First-principles data

formula; case; theory; remark; result
AlN (P63mc) with O on 2.78% of the N sites (1.3×10²¹ cm⁻³); periodic array of neutral dopants, at the undoped r2SCAN lattice, no spin-orbit coupling; TASK on r2SCAN geometries; "the same calculation in HSE06 missed its lab check; the sampled k-points may miss some valleys"; "blue shift of the absorption edge of the undoped host at the same electron concentration in jellium 0.867 eV; optical mass of the pristine host at the same free-electron density with compensating jellium 0.493 m0; unscreened free-carrier plasma energy of the undoped crystal with as many electrons and a uniform neutralising background 1.93 eV"
heavily Br-doped γ-InSe (R3m), [Br] = 3.4×10²⁰ cm⁻³ (2% of Se sites); layered bulk crystal, neutral dopants repeated periodically, site touching 3 In in the upper half of its layer along z, lattice constants of the undoped crystal (r2SCAN+rVV10), site symmetry 3m, SOC excluded; LAK on r2SCAN+rVV10 geometries; "the same calculation in HSE06 missed its lab check; another form is close in energy, and other methods may prefer it"; "BM shift (undoped host, RBA, same electron density n) 0.696 eV; optical effective mass of the undoped host in the rigid-band approximation at the same electron concentration 0.321 m0; unscreened ħω_p (undoped host, rigid bands, same electron concentration) 1.21 eV"
Ga-doped wurtzite CdSe (P6₃mc) with Ga on 2.78% of the Cd sites (4.9×10²⁰ cm⁻³); regular array of uncharged dopant atoms, r2SCAN+rVV10-optimized cell of the undoped host, spin-orbit effects omitted; LAK on r2SCAN geometries; the same calculation in HSE06 missed its lab check; "BM shift (undoped host, RBA, same electron density n) 1.159 eV; optical effective mass of the undoped host in the rigid-band approximation at the same electron concentration 0.337 m0; unscreened ħω_p (undoped host, rigid bands, same electron concentration) 1.41 eV"
GaAlAs₂:C (P-4m2, [C] = 6.8×10²⁰ cm⁻³, 3.12% of As sites); ordered alloy, neutral dopants in a periodic supercell, undoped r2SCAN lattice parameters, without SOC; LAK on r2SCAN geometries; the same calculation in HSE06 missed its lab check; "increase in the optical gap ΔEg,opt 0.111 eV; hole optical effective mass 0.514 m0; ħω_p 1.35 eV"
heavily doped InSb (F-43m) with 3.12% substitution of In by Hg ([Hg] = 4.5×10²⁰ cm⁻³); regular array of uncharged dopant atoms, r2SCAN+rVV10-optimized cell of the undoped host, spin-orbit effects omitted; LAK on r2SCAN geometries; the same calculation in HSE06 missed its lab check; "rigid-band blue shift of the absorption edge of the undoped host at the same hole density 0.399 eV; m_opt (pristine host, rigid-band model, equal hole density) 0.380 m0; unscreened Drude plasma frequency of the pure host with equivalent rigid-band hole doping 1.28 eV"
heavily Si-doped γ-InSe (R3m), [Si] = 5.3×10²⁰ cm⁻³ (3.12% of In sites); layered bulk, q = 0 dopants in a periodic supercell, site adjacent to 3 Se and 1 In on the +z side of its layer, cell fixed at the host r2SCAN+rVV10 lattice, dopant site 3m, spin-orbit coupling not included; HSE06 on r2SCAN+rVV10 geometries; "this method missed its lab check; another form is close in energy, and other methods may prefer it"; "BM shift (undoped host, RBA, same electron density n) 0.915 eV; optical effective mass of the undoped host in the rigid-band approximation at the same electron concentration 0.330 m0; unscreened ħω_p (undoped host, rigid bands, same electron concentration) 1.49 eV"
GaAlAs₂ (space group P-4m2) with 12.5% of the Al atoms replaced by Be (1.4×10²¹ cm⁻³); ordered alloy, neutral dopants in a periodic supercell, undoped r2SCAN lattice parameters, without SOC; r²SCAN; the same calculation in HSE06 missed its lab check; "rigid-band blue shift of the absorption edge of the undoped host at the same hole density 0.392 eV; m_opt (pristine host, rigid-band model, equal hole density) 0.510 m0; unscreened Drude plasma frequency of the pure host with equivalent rigid-band hole doping 1.92 eV"
heavily doped InSb (F-43m) with 6.25% substitution of In by Be ([Be] = 9.0×10²⁰ cm⁻³); regular array of uncharged dopant atoms, r2SCAN+rVV10-optimized cell of the undoped host, spin-orbit effects omitted; LAK on r2SCAN geometries; the same calculation in HSE06 missed its lab check; "rigid-band blue shift of the absorption edge of the undoped host at the same hole density 0.600 eV; m_opt (pristine host, rigid-band model, equal hole density) 0.405 m0; unscreened Drude plasma frequency of the pure host with equivalent rigid-band hole doping 1.75 eV"